Computed values

compound	symmetry	case	theory	conduction-band effective mass [m₀]
Ga2STe2	C2/m, monoclinic	+2.4% shear strain between [001] and [010]	DFT-LDA	0.28
CaTeO4	I41/a	-	PBEsol+D3(BJ)	0.42